non-crystalline InGaZnO4, O atom (bonded to 2 Ga and 1 Zn; 2.92 Å from the defect) at an O vacancy holding two H (charge 0; as two H on metals; the missing O was bonded to 2 Ga and 1 Zn; nearest metals Ga at 1.7 Å, Ga at 1.9 Å, Zn at 2.0 Å, Zn at 3.8 Å and In at 3.9 Å) by LAK on r2SCAN geometries (remark: such values missed their lab check; a learned potential made the glass) => oxygen-17 quadrupolar coupling C_Q 4.61 MHz